First-principles data

formula & case & functional & shortest O–Al bond [Å] & maximum O–Al bond length [Å] \\
\hline
α-Al$_2$O$_3$ (0001) (hydroxylated, bridging OH: 15.3 nm⁻²) & surface O atom (bonded to 4 Al; 2.2 Å below the surface's top heavy atom; one of 21 alike) & r2SCAN+rVV10 & 1.85 & 1.97 \\